First-principles data

r²SCAN gives trigonal Ge₄Sn₅ (space group P-3) a density of 5.49 g/cc, a cohesive energy per atom of 3.46 eV/atom and an electronic density of states at the Fermi level N(EF) of 0.157 per eV per atom.
r²SCAN+U gives cubic Mn₃O₈Zn₂ (space group P4₃32) a largest atom-resolved magnetic moment of 2.55 Bohr magnetons, a magnetization of 0.77 T and an E(lowest non-FM order) − E(FM) of 2 meV per magnetic atom.
r²SCAN+rVV10 predicts that triclinic AlBi₃Cu₃In (space group P-1) (spin polarization neglected) has a density of 8.99 g/cc, a cohesive energy per atom of 3.38 eV/atom and an electronic density of states at the Fermi level N(EF) of 0.278 per eV per atom.
r²SCAN+U predicts that triclinic F₄ORhV (space group P-1) has a density of 4.46 g/cc, an energy above the convex hull of competing phases of 340 meV atom⁻¹ and an electronic density of states at the Fermi level N(EF) of 0.22 per eV per atom.
derived from r²SCAN and from the RPA on formation and cohesion (on r²SCAN's orbitals) gives Rh4Ga2P (space group P4/mmm) an absolute difference between the RPA and DFT formation energies of 0.06 eV/atom.
r²SCAN+rVV10 gives SnIrS4 (space group P2/m) an E_form of -0.43 eV/atom.
r²SCAN+rVV10 predicts that Ag2BiGeO5 (space group P-1) has a V/N of 15.0 Å³/atom.
r²SCAN predicts that tetragonal Cu₂PtTi (space group I-4m2) has a net spin moment of 0.00 Bohr magnetons per atom.
HSE06 predicts that tetragonal BLiO₄Si (space group I-4) has a calculated minimum direct band gap of 9.10 eV.
r²SCAN gives orthorhombic GeSc₂ (space group Pmma) a V/N of 20.8 Å³/atom.
r²SCAN+U+rVV10 predicts that monoclinic CoO₇Ta₂ (space group P2₁/m) has an E_form of -2.40 eV/atom.
spin-polarised G0W0 from r²SCAN predicts that GaRuO4 (space group I41md) (start: r²SCAN) has a lowest empty d level relative to the conduction band minimum (G0W0 on top of r²SCAN) of 0.00 eV.
r²SCAN+rVV10 predicts that monoclinic BiO₄Pt (space group C2) has a V/N of 12.9 Å³/atom.
r²SCAN predicts that tetragonal B₂Fe₂MnPt (space group I4₁md) has a density of 10.19 g/cc, an energy above the convex hull of competing phases of 126 meV atom⁻¹, a cohesive energy per atom of 5.41 eV/atom and an electronic density of states at the Fermi level N(EF) of 0.43 per eV per atom.
r²SCAN gives monoclinic N₄Ti₂Zn₃ (space group Cm) a density of 5.18 g/cc, an energy above the convex hull of competing phases of 30 meV atom⁻¹, a cohesive energy per atom of 4.58 eV/atom and an electronic density of states at the Fermi level N(EF) of 0.05 per eV per atom.
r²SCAN predicts that tetragonal ruthenium tetraboride (space group P4₂/nmc) has a V/N of 7.8 Å³/atom.
r²SCAN gives the rock-salt iron monohydride(2 1 1) surface a surface formation energy of 1.55 J m⁻².
r²SCAN+U gives Mn2WO4 (space group Fd-3m) a V/N of 12.2 Å³/atom.
r²SCAN gives monoclinic C₃Mg₄SeY₂ (space group P2₁/m) a density of 3.37 g/cc, an energy above the convex hull of competing phases of 75 meV atom⁻¹, a cohesive energy per atom of 4.54 eV/atom and an electronic density of states at the Fermi level N(EF) of 0.27 per eV per atom.
the RPA on two polymorphs predicts that monoclinic bismuth oxide has a RPA correction to the energy difference E − E_start of 0.0 meV atom⁻¹, a RPA energy relative to the starting structure of 0.0 meV atom⁻¹ and an extra stabilisation relative to the starting phase due to the random phase approximation of 0.0 meV atom⁻¹.
r²SCAN+U+rVV10 gives triclinic Ni₃O₁₂Si₄ (space group P-1) a net spin moment of 0.00 Bohr magnetons per atom.
r²SCAN predicts that hexagonal Fe₄SiTa (space group P6₃mc) has a magnetic anisotropy field μ₀H_K calculated self-consistently with r²SCAN of -2.5 T, a hardness parameter κ from self-consistent r2SCAN calculations of 0.00, an upper bound on (BH)_max from self-consistent r2SCAN of 0 kJ/m³ and a magnetisation μ_0M computed with the r²SCAN functional of 1.33 T.
r²SCAN predicts that CrNiAg2 (space group P4mm) (remark: the magnetic order is undecided) has a largest atom-resolved magnetic moment of 3.05 Bohr magnetons, a magnetization of 0.12 T and an unsigned degree of spin polarisation at EF of 34 %.
r²SCAN+U gives tetragonal F₅IrTi (space group P4/nmm) a V/N of 12.4 Å³/atom.